1. Sr2O2F2 in #12: r2SCAN meta-GGA formation energy per atom -3.1 eV atom⁻¹
2. PdCs2At6 in #139: r²SCAN+rVV10 formation energy per atom -0.8 eV atom⁻¹
3. divanadium pentoxide in #115, no spin: r2SCAN meta-GGA formation energy per atom -2.5 eV atom⁻¹; vs experiment: V2O5 (Pmmn): formation enthalpy -1552 kJ/mol (298 K)
4. NaSb3O4Cl2 in #38: r²SCAN+rVV10 formation energy per atom -1.6 eV atom⁻¹
5. Sn4Hg6Na3F23 in #1: r2SCAN meta-GGA formation energy per atom -2.3 eV atom⁻¹
6. Pt2Au3Al10 in Immm: r2SCAN meta-GGA formation energy per atom -0.7 eV atom⁻¹
7. CuMn2LiAs2 in #137: r2SCAN meta-GGA formation energy per atom -0.5 eV atom⁻¹
8. TlGeBr3 in #148: r2SCAN meta-GGA formation energy per atom -0.7 eV atom⁻¹